Simulation summary

- NiAgAl3 (space group No. 156), (0001)-plane biaxial strain: +3.6%, cell clamped out of plane: GGA-PBE density of states within about 0.4 eV of the Fermi energy 0.250 states/eV per atom, energy difference ΔE with respect to the unstrained lattice 30.66 meV per atom, average in-plane stress (tensile positive) 7.942 GPa